crystal	symmetry	system	functional	remark	result
orthorhombic Sn₂AuSb₂	Aea2	-	r2SCAN+SOC	doubtful	DOS within ~0.2 eV of E_F 0.467 states/eV per atom
ordered Sc₂Se₀.₅Te₂.₅	-	nanosheet	PBE	-	ionization energy 5.2 eV